[r2SCAN meta-GGA] V2InN (R-3m, #166): formation enthalpy = -0.67 eV/atom